First-principles data

| Formula | Symmetry | System | Method | Longest Br–neighbour distance in the first coordination sphere [Å] | Change in cell volume [%] |
|---|---|---|---|---|---|
| B2BrI5 | Pm | at 6 GPa | HSE06+D3 | 1.885 | -35.05 |